Computed values

Calculations on Ba2CaGa2As4 (space group C2/m) (at 300 K) with r2SCAN+rVV10 yield a median speed (heat carriers along the worst direction) of 1.4 km/s and a median lifetime (heat carriers along the worst direction) of 13 ps. With r2SCAN+rVV10, we obtain for Ge2SiAs3 (space group C2/m) (at 300 K) a median speed (heat carriers along the best direction) of 2.0 km/s and a median lifetime (heat carriers along the best direction) of 41 ps. With r2SCAN, we obtain for petedunnite (CaZnSi2O6) (at 600 K) a median speed (heat carriers along the best direction) of 2.6 km/s and a median lifetime (heat carriers along the best direction) of 0.75 ps. With r2SCAN+U, we obtain for Cr2WF8 (space group No. 2) (at 300 K) a median speed (heat carriers along the worst direction) of 1.8 km/s and a median lifetime (heat carriers along the worst direction) of 3.7 ps. With r2SCAN, we obtain for Mg2TaN3 (space group No. 15) (at 300 K) a median speed (heat carriers along the best direction) of 3.2 km/s and a median lifetime (heat carriers along the best direction) of 44 ps. With r2SCAN+rVV10, we obtain for thorium nitride bromide (ThNBr) (space group No. 129) (at 600 K) a median speed (heat carriers along the worst direction) of 1.1 km/s and a median lifetime (heat carriers along the worst direction) of 5.3 ps. Calculations on YBi2O4Br (space group No. 123) (at 600 K) with r2SCAN yield a median speed (heat carriers along the worst direction) of 1.7 km/s and a median lifetime (heat carriers along the worst direction) of 18 ps. With r2SCAN+U, we obtain for Mn(CO3)2 (space group P21/c) (at 600 K) a median speed (heat carriers along the best direction) of 3.2 km/s and a median lifetime (heat carriers along the best direction) of 2.4 ps.